the gas-phase dissociation MoCl(CO) → MoCl + CO by r²SCAN-D4//ωB97X-D3(BJ) (remark: not checked against measurements) → dissociation energy at 0 K 1.67 eV
reaction PHF(g) → PH(g) + F(g) by CCSD(T)//ωB97X-D3(BJ) (remark: not checked against measurements) → dissociation energy at 0 K 4.63 eV
the gas-phase dissociation YCl3(NH3) → YCl3 + NH3 by ωB97M-V//ωB97X-D3(BJ) (remark: not checked against measurements) → dissociation energy at 0 K 1.47 eV
the gas-phase dissociation InCl2(NMe2) → InCl2 + NMe2 by CCSD(T)//ωB97X-D3(BJ) (remark: not checked against measurements) → dissociation energy at 0 K 2.48 eV